monoclinic Li2Mg(CO3)2·2H2O in P2_1/c / r2SCAN+rVV10 / average volume per atom 8.7 Å³/atom
monoclinic Te2O5 in P2_1 / DFT (r2SCAN) / density ρ 5.62 g/cc / E_compound − E_competing phases -9 meV atom⁻¹ / atomisation energy per atom 3.68 eV per atom; vs experiment: density 5.69 g/cm³
trigonal Cd19Te15Se4 in P3, Cu at an interstitial site (Cu(i)) / r2SCAN+rVV10 (remark: may include the filling of a band) / Cu binding energy (one added atom) -0.97 eV
Ca6Zn2As2Se5 in R-3m, neutral Se vacancy / r2SCAN+rVV10 / change in net spin moment caused by a single vacancy 0.00 Bohr magnetons
tetragonal Ce4AlSi3O16 in P-4m2 / DFT (r2SCAN) (remark: the magnetic order is undecided) / net magnetic moment μ 0.04 μB/atom
tetragonal MgAu3 in I4/mmm / DFT (r2SCAN) / rigidity modulus 29 GPa / Young's modulus 82 GPa
Zr30In5CBi18 in P-31m / DFT (r2SCAN) / net magnetic moment μ 0.00 μB/atom
monoclinic CdAl4O7 in C2/c / DFT (r2SCAN) / net magnetic moment μ 0.00 μB/atom
tetragonal SrCu2O2 in I4_1/amd, N substituting for O (N(O)) / r2SCAN, against HSE06's band edges / donor ionisation energy (EC − ED) 2.56 eV / dopant acceptor ionization energy EA − EV 1.40 eV / ionization energy of the deepest defect level, measured from the nearer band edge 1.40 eV
SeS3 in P21 / DFT (r2SCAN) / density ρ 2.40 g/cc / E_compound − E_competing phases 41 meV atom⁻¹ / atomisation energy per atom 2.81 eV per atom; vs experiment: SeS3 (phase not stated): density 2.44 g/cm³
cubic Mo3Ir in Pm-3n, slab: large / RPBE (remark: −0.25 eV on another face) / difference in energy of adsorption (N minus O) at the GGA-RPBE level -0.02 eV
orthorhombic RaSmCdPSe2 in Cmcm, elements: metals / DFT (r2SCAN) / lowest E_f (antisite pair) 2.29 eV
tetragonal BaSn2Bi in P4/mmm / r2SCAN+rVV10 / density ρ 7.73 g/cc / E_compound − E_competing phases 123 meV atom⁻¹ / atomisation energy per atom 3.35 eV per atom / D(EF) 0.64 per eV per atom
monoclinic CuAl3Si2O9 in Cm / r2SCAN+U+rVV10 / average volume per atom 10.8 Å³/atom
triclinic KHC2O in P-1 / r2SCAN+rVV10 / average volume per atom 12.2 Å³/atom
(001)-oriented Zn2SiO4-IV surface / DFT (r2SCAN) / valence band maximum below the vacuum level 7.50 eV